Simulation summary

formula	symmetry	method	remark	energy of mixing from BN and BP in the P63/mmc structure [meV/atom]
B₃P₂N	Cmcm	r2SCAN meta-GGA	doubtful: it includes the strain energy of another functional's geometry	159.6